First-principles data

[a collision-limit estimate on r2SCAN-D4//PBE0-D3(BJ) with Lindemann falloff] gas-phase reaction CHCCHCCCHCHO → CHCCHCCCH + HCO (remark: not checked against measurements): log10 of the upper limit to the rate constant in s⁻¹ at 300 °C in 100 Pa of N₂ = -9.4
[r2SCAN] hafnium oxide (HfO₂) (Pca2₁), complex formed by an Al atom occupying a Hf lattice site and a missing O atom (Al_Hf–v_O), minimum-energy configuration at every charge state (remark: not checked against measurements): minimum principal component of the elastic dipole tensor, charge state +1, Fermi level at the valence band maximum (positive for expansion) = -7.7 eV, intermediate principal double-force moment of the defect (elastic dipole, positive = expansive), charge +1, Fermi level at the top of the valence band = -0.4 eV, largest principal elastic dipole component, q = +1, Fermi level referenced to and set at the VBM (positive sign for lattice dilation) = 5.8 eV
[HSE06 ΔSCF on r2SCAN geometries] amorphous InGaZnO₄ (a-InGaZnO₄), In atom (with a share of the trapped electrons; neighbours O at 2.18, 2.22, 2.25, 2.25 and 2.34 Å; nearest metal In at 3.04 Å; 5.46 Å from the defect) at interstitial H (charge -1; as a hydroxyl; nearest metals Zn at 2.6 Å, Zn at 2.7 Å, In at 2.7 Å, In at 2.9 Å and Zn at 3.4 Å) (remark: not checked against measurements; a learned potential made the glass; it may ionize in a larger cell; metals trap two of the electrons, and in HSE06 such forms are almost never as stable as charge +1; without the cell's charged background, about 0.2 eV higher per unit of positive charge): In 3d XPS binding energy shift vs. the mean over In atoms in the defect-free film = -0.55 eV
[r2SCAN+rVV10] silanol-terminated SiO₂ (α-cristobalite, (101) face) with 4.9 single ≡Si–OH sites per nm², surface O atom (bonded to Si, and to Si of the adsorbate; 0.1 Å above the adsorbate-free surface's top heavy atom) beside the adsorbed product of the step O-SiH2(NEt2)* + NH3 → O-SiH2(NH2)* + HNEt2 (earlier: SiH2(NEt2)2 binds at O-H and loses NEt2 as HNEt2), θ = 0.61 nm⁻² (remark: the product may have lower forms): interatomic distance between bonded O and Si atoms = 1.60 Å, length of the O-Si bond to the adsorbed species = 1.62 Å
[transition-state theory on r2SCAN+rVV10] clean Si(001)-2×1, with one P atom just under the site, reaction AsH3(g) → AsH2* + H* (dissociative adsorption) at the two atoms of one dimer (bare Si and bare Si), 2.36 nm² cell (remark: this method missed its lab check on barriers; a lower path may exist): log10(rate/s⁻¹) per free site from the gas at 1 Torr, 600 °C = 4.4, log10(rate/s⁻¹) per free site from the gas at 1 Torr, 800 °C = 4.1, log10(rate/s⁻¹) per free site from the gas at 1 Torr, 1000 °C = 3.9
[r2SCAN] H interstitial near the amorphous HfO₂/amorphous SiO₂ interface, host a-SiO₂, depth from interface 1: 0.8 Å, bonded neighbors: 1 O at q = +1, 1 Hf at q = -1 (remark: one site in one model; shallow levels aren't counted; includes a wider rearrangement of the stack): stable defect charge at E_F − E_V = 0, with E_V that of a-HfO₂ = 1 e, q(E_F = E_CBM), a-HfO₂ = -1 e
[ωB97X-D3(BJ)] gaseous ZnMe2(py)⁻, doublet, anion of: dimethyl(pyridine)zinc: Hirshfeld charge of the zinc atom = 0.40 e, Hirshfeld group charge of each methyl ligand = -0.38 e, Hirshfeld charge on the pyridine ligand = -0.64 e, net Hirshfeld spin population at the Zn site = 0.02, Hirshfeld fragment spin population per methyl ligand = 0, Hirshfeld spin population on the pyridine ligand = 0.97
[HSE06 on r2SCAN geometries] amorphous InGaZnO_x (In/Ga/Zn molar ratio 3/1/1), O atom (bonded to 1 Ga and 2 Zn; 2.70 Å from the defect) at an O vacancy (charge 0; the missing O was bonded to 1 In and 3 Zn; nearest metals In at 1.2 Å, Zn at 2.0 Å, Zn at 2.4 Å, Zn at 2.8 Å and Zn at 3.3 Å) (remark: such values missed their lab check; a learned potential made the glass): ¹⁷O quadrupolar coupling constant C_Q = -4.31 MHz
[rev-vdW-DF2] HCl(ads) on Al-terminated CuAl₂(001), θ phase (remark: this method missed its lab check on binding energies; some starts fell apart, so it may be short-lived): harmonic Gibbs free energy of adsorption at 10 Pa and 200 °C = 0.73 eV, harmonic Gibbs free energy of adsorption at 10 Pa and 300 °C = 0.93 eV, harmonic Gibbs free energy of adsorption at 10 Pa and 400 °C = 1.12 eV
[harmonic transition-state theory on optB88-vdW//rev-vdW-DF2] the reaction CH2C(CH2)NC(CH2)N* → CH2C(CH2)N* + CH2CN* on Ni-terminated δ-Ni2Si(100) (axes b < a < c) (remark: the same calculation in rev-vdW-DF2 missed its lab check on barriers): lg(k_fwd/s⁻¹) at 200 °C = 3.2, lg(k_fwd/s⁻¹) at 300 °C = 5.1, lg(k_fwd/s⁻¹) at 400 °C = 6.5, base-10 logarithm of the per-site reverse rate constant in s⁻¹ at 300 °C and unit coverages = -0.9
[r2SCAN+rVV10//rev-vdW-DF2] CH₂CCH₂* → CH₂CCH* + H* on the Al-terminated RuAl(100) surface (remark: the same calculation in rev-vdW-DF2 missed its lab check): activation energy from the adsorbed reactant = 1.46 eV, energy of the activated complex relative to the reactant in the gas phase = -0.26 eV
[RPA+rSE@PBEsol//r2SCAN+rVV10] HBr on the 2×1 reconstructed Si(100) surface terminated by one Cl per dimer atom, intact molecule, surface coverage 0.85 nm^-2 (remark: not checked against measurements): adsorbate binding energy E_b (more negative = stronger binding) = -0.17 eV
[r2SCAN with semicore states] amorphous InGaZnO_x (In/Ga/Zn molar ratio 1/3/2), Ga atom (bonded to 4 O at 1.84 to 1.87 Å), quenched, defect-free, sample ID 1 (remark: such values missed their lab check; a learned potential made the glass; the sign means little, as η is near 1): gallium-71 quadrupolar coupling C_Q = -19.4 MHz
[HSE06] ZrO2 (Pca21), interstitial P (remark: the guest may have taken a host atom's site; this charge state isn't settled): nearest-neighbour distance d_NN of P (neighbour: Zr), charge -3 = 2.40 Å
[DD-PBE0 on r2SCAN geometries] amorphous Ga₂O₃ with one added Ru atom, lowest-energy site per supercell, averaged over supercells (remark: not checked against measurements; a learned potential made the glass): (4+/3+) thermodynamic transition level above the valence band edge = 1.77 eV
[PBEsol ΔSCF on r2SCAN+rVV10 geometries] bare AlN(10-10), O atom (bonded to H and O, and to Al of the surface) of intact adsorbed H2O2, coverage 1.08 per nm² (remark: its lab check passed, but had no case like this; at best metastable, as a reacted form is lower; less sure, as electrons probably drifted into a level that the hole pulls down): O 1s core-level binding energy (CLBE, from the surface's pre-adsorption vacuum level, aligned to one measured peak) = 539.74 eV
[HSE06 on r2SCAN+rVV10 geometries] Hf₀.₅Zr₀.₅O₂:Lu (Pca2₁, 6.25% cation-site substitution, 1.56% of O sites vacant for charge balance), (001) layer biaxially strained by 0%, one Hf₁₅Zr₁₅Lu₂O₆₃ quasirandom cell, no configurational averaging (remark: not checked against measurements): computed band-gap energy (counting any defect levels) = 4.93 eV
[r2SCAN + Boltzmann transport with a constant mean free path] LaFe4P12 (Im-3), r2SCAN structure (remark: this method missed its lab check): ordinary low-field Hall coefficient R_H at 295 K (negative for electrons) = 7.13 ×10⁻¹⁰ m³/C
[RPA@PBEsol//r2SCAN+rVV10] Mo(CO)₆/TiN(100) adsorption system with a bare substrate, intact molecule, surface coverage 0.86 nm^-2 (remark: not checked against measurements): adsorbate binding energy E_b (more negative = stronger binding) = -0.74 eV
[harmonic transition-state theory on rev-vdW-DF2] reaction of Al(N(CH₃)₂)2* with TaI₅* to form Al(N(CH₃)₂)2I* and TaI₄* on Al-terminated Al₃Ta(110) (remark: this method missed its lab check on barriers): log10(k_f/s⁻¹) at 200 °C, per site at unit coverages = 11.9, log10(k_f/s⁻¹) at 300 °C, per site at unit coverages = 12.0, log10(k_f/s⁻¹) at 400 °C, per site at unit coverages = 12.0, base-10 logarithm of the per-site reverse rate constant in s⁻¹ at 300 °C and unit coverages = -3.2
[HSE06 on r2SCAN geometries] amorphous Ga₂O₃ (a-Ga₂O₃), O atom (bonded to 3 Ga; to 4 Ga without the defect; 3.02 Å from the defect) at interstitial H (charge -1; as a hydroxyl; nearest metals Ga at 2.6 Å, Ga at 2.6 Å, Ga at 2.8 Å, Ga at 2.8 Å and Ga at 2.9 Å) (remark: such values missed their lab check; a learned potential made the glass; metals trap two of the electrons, and in HSE06 such forms are almost never as stable as charge +1): ¹⁷O quadrupolar coupling constant C_Q = -3.52 MHz
[r2SCAN with HSE06 band edges] Ta3N5 (Cmcm), interstitial O, with chemical potentials relative to the elements of -3.82 eV for O (remark: a lower state may be missing; not checked against measurements): defect formation energy ΔH_D,q (q = 0, E_F = E_V) = 3.10 eV, defect formation energy ΔH_D,q (q = -2, E_F = E_V) = 6.37 eV, defect formation energy E^f for a mid-gap Fermi level = 3.10 eV
[r2SCAN+rVV10] wurtzite GaN with Zn on 12.5% of the cation sites and Hf on 12.5% of the cation sites, stress-free, one quasi-random Ga36Zn6Hf6N48 cell: mean in-plane Born effective charge of Ga (plane normal to c) = 2.69 e, mean c-axis Born effective charge of Ga = 2.82 e, mean in-plane Born effective charge of Hf (plane normal to c) = 3.51 e, mean c-axis Born effective charge of Hf = 4.11 e, mean in-plane Born effective charge of Zn (plane normal to c) = 1.92 e, mean c-axis Born effective charge of Zn = 2.04 e
[HISS + transition-state theory with r2SCAN prefactors] missing oxygen atom in amorphous In-Zn oxide with an In-to-Zn atomic ratio of 1:3, simulation cell of 153 atoms, sample ID 3 (remark: a learned potential made the glass; not checked against measurements): log₁₀(D / cm² s⁻¹) in charge state +2 at 100 °C = -26.4, log₁₀(D / cm² s⁻¹) in charge state +2 at 200 °C = -21.0, log₁₀(D / cm² s⁻¹) in charge state +2 at 300 °C = -17.6, log₁₀(D / cm² s⁻¹) in charge state +2 at 400 °C = -15.1
[optB88-vdW//rev-vdW-DF2] gas-to-solid reaction forming one WSi₂(s) from WCl₆(g) and 10 SiH₃Cl(g), with 8 SiCl₂(g) and 15 H₂(g) as by-products (remark: this method missed its lab check, putting depositions too far uphill): electronic contribution to the reaction energy = 6.61 eV, Gibbs reaction energy at 200 °C, all gases at 1 bar each = -1.51 eV, Gibbs reaction energy at 300 °C, all gases at 1 bar each = -3.01 eV, Gibbs reaction energy at 400 °C, all gases at 1 bar each = -4.53 eV
[HSE06 on r2SCAN geometries] amorphous In-Ga-Zn oxide (In:Ga:Zn = 2:1:1), hydroxyl's O at interstitial H (charge -1; with two electrons trapped on metals) (remark: such values missed their lab check; a learned potential made the glass; most sites may ionize in a larger cell; some sites aren't minima in HSE06; most sites include a lasting rearrangement of the glass; most sites are probably less stable than at charge +1): mean abs(C_Q) of ¹⁷O bonded to 1 In and 1 Ga (4 sites) = 5.56 MHz, size of the quadrupole coupling C_Q of ¹⁷O (mean over the 3 sites where it's bonded to 1 In, 1 Ga and 1 Zn) = 5.70 MHz, mean abs(C_Q) of ¹⁷O bonded to 1 In and 2 Zn (3 sites) = 4.08 MHz
[r2SCAN] amorphous Ga-Zn oxide (Ga:Zn = 5:1), Ga atom (bonded to 5 O; 3.35 Å from the defect) at an O vacancy (charge 0; the missing O was bonded to 3 Ga; nearest metals Ga at 1.4 Å, Ga at 1.5 Å, Ga at 2.1 Å, Ga at 3.2 Å and Ga at 3.3 Å) (remark: such values missed their lab check; a learned potential made the glass): gallium-71 quadrupolar coupling C_Q = 16.9 MHz, EFG asymmetry parameter η = 0.14
[scalar-relativistic LDA] free pair of neutral potassium and iron atoms, zero of energy at infinitely separated atoms, lowest electronic state obtained (remark: not checked against measurements): E_int at R = 0.2 Å = 9349.3 eV, E_int at R = 0.25 Å = 5832.3 eV, E_int at R = 0.3 Å = 3782.8 eV, E_int at R = 0.35 Å = 2530.8 eV, E_int at R = 0.4 Å = 1757.2 eV, E_int at R = 0.45 Å = 1267.1 eV
[ωB97X-D3(BJ)] gas-phase reaction Si(CH3)3(NHSi(CH3)3) + SiF(OSiH3)3 → SiF(CH3)3 + Si(CH3)3(NHSi(OSiH3)3), second reactant: a molecular model of a fluoride; surface modeled: silica: molar activation entropy from infinitely separated reactants along the singlet reaction path at 1 bar and 298 K = -257.6 J/(mol K), ZPVE term in the enthalpy barrier for the singlet channel with respect to infinitely separated reactants = 14.7 kJ/mol
[r2SCAN] aluminum (Al) (Fm3̄m), free-standing (100) nanofilm (thickness 0.8 nm), 4-layer slab: relaxed interlayer distance between layers 1 and 2 from the top = 2.047 Å, relaxed interlayer distance between layers 2 and 3 from the top = 2.068 Å, relaxed interlayer distance between layers 3 and 4 from the top = 2.047 Å
[r2SCAN ΔSCF on r2SCAN+rVV10 geometries] Si0.5Ge0.5(100)-(2×1), with one Cl on each dimer atom, surface Cl atom (bonded to Ge; 0.1 Å below the surface's top heavy atom; one of 4 alike) (remark: one random arrangement of the alloy): Cl 2p3/2 core-electron binding energy (CEBE) relative to vacuum after calibration to a single measured line = 204.16 eV
[LDA] w-GaN:La with La at 16.7% of cation sites, (0001) layer biaxially strained by -1%, one Ga₄₀La₈N₄₈ quasirandom cell, no configurational averaging (remark: not checked against measurements): low-frequency dielectric constant for E ⊥ c, clamped cell = 12.89, ε_∥(0) for E ∥ c at fixed strain = 14.69